Computed values

hybrid DFT (HSE06) predicts that the (100) surface of KMnTe2 (I-4m2) (6.4 Å thick film) has a net magnetic moment μ of 1.00 μB/atom.
DFT (r2SCAN) gives the (110) surface of Mn3Fe3Ni4 (P4/mmm) (6.9 Å film) a net magnetic moment μ of 2.23 μB/atom.
MVS gives plutonium(III) chloride (PuCl3) (P63/m) a net magnetic moment μ of 1.25 μB/atom.
HISS predicts that ThCrS3 (Pnma) (remark: not the ground state) has a net magnetic moment μ of 0.80 μB/atom.
DFT (r2SCAN) predicts that the (11-20) surface of TlNiGaF6 (P312) (10.4 Å thick film) has a net magnetic moment μ of 0.22 μB/atom.
hybrid DFT (HSE06) predicts that Ba2SrFe2SnO9 (P-3m1) has a net magnetic moment μ of 0.53 μB/atom.
MS0 gives Nb10FeCo (I4/mmm) a net magnetic moment μ of 0.13 μB/atom.
DFT (LDA) predicts that Fe6InGaB (P-6) has a net magnetic moment μ of 1.34 μB/atom.
HISS gives cobalt(II) tellurite (CoTeO3) (Pnma) (remark: not the ground state) a net magnetic moment μ of 0.60 μB/atom.
DFT-PBEsol predicts that Eu2SeS3 (Imm2) has a net magnetic moment μ of 2.00 μB/atom.
DFT (r2SCAN) predicts that VBiO3 (Pnma) has a net magnetic moment μ of 0.40 μB/atom.
HSE12s predicts that the (11-20) surface of CoCuSn2 (P-6m2) (6.0 Å film) has a net magnetic moment μ of 0.47 μB/atom.
WC gives the (001) surface of PdNi (C2/m) (4.3 Å film) a net magnetic moment μ of 0.55 μB/atom.
DFT (r2SCAN) predicts that the (110) surface of MnRu2As (Fm-3m) (8.4 Å thick film) has a net magnetic moment μ of 0.84 μB/atom.
DFT (r2SCAN) predicts that Gd2SCl4 (C2/c) has a net magnetic moment μ of 2.00 μB/atom.
DFT-PBEsol gives a film with its surfaces parallel to the (110) planes of Co4Ni (≈8-Å-thick layer, film plane {210} in the underlying cubic frame, outermost Co exchanged for Cu) a net magnetic moment μ of 1.13 μB/atom.
hybrid DFT (HSE06) gives Tl2MnCl2Br4 (I4/mmm) a net magnetic moment μ of 0.33 μB/atom.
r²SCAN+rVV10 gives VCrCl4I2 (C2/m) (remark: not the ground state) a net magnetic moment μ of 0.62 μB/atom.
HSE03 predicts that the (001) surface of RbTiSe2 (C2/c) (8.3 Å film) has a net magnetic moment μ of 0.25 μB/atom.
PBEsol+SOC predicts that the (101) surface of MnFeAl4 (P4/mmm) (5.6 Å thick film) (remark: doubtful) has a net magnetic moment μ of 0.56 μB/atom.
DFT-PBEsol gives CoPd2Al3 (P4/mmm) a net magnetic moment μ of 0.06 μB/atom.
r²SCAN+D3(BJ) gives a two-dimensional (2D) nanosheet of Hf2Ti2VSe10 (C2/m) (2 layers thick) a net magnetic moment μ of 0.09 μB/atom.
TASK gives the (110) surface of K3ReH6 (Fm-3m) (9.0 Å film) a net magnetic moment μ of 0.07 μB/atom.
HISS predicts that a film with its surfaces parallel to the (100) planes of Mg3Hf2TiN6 (thickness t ≈ 13 Å (ordered-cell indices), Mn substitution at the outermost Mg sites) has a net magnetic moment μ of 0.42 μB/atom.